With r2SCAN+rVV10, we obtain for a 4-layer stack of BN in Ab Ba Ab Ba stacking (sites lettered from the bottom, anions in capitals) (remark: not checked against measurements) an atom-averaged electrostatic potential of layer 2 minus that of layer 1 (counting from the bottom) of 26.0 mV, an areal density of electrons transferred upward from layer 1 to layer 2 of -0.17 ×10¹² cm⁻², an atom-averaged electrostatic potential of layer 3 minus that of layer 2 (counting from the bottom) of 0.0 mV, an areal density of electrons transferred upward from layer 2 to layer 3 of 0.00 ×10¹² cm⁻², an atom-averaged electrostatic potential of layer 4 minus that of layer 3 (counting from the bottom) of -26.0 mV and an areal density of electrons transferred upward from layer 3 to layer 4 of 0.17 ×10¹² cm⁻².